We ran r2SCAN meta-GGA on C11b Cr2Al (I4/mmm) (-1.6% biaxial strain in the (110) plane) (remark: without LO-TO splitting) and found that its highest optical phonon frequency at Γ is 412 1/cm.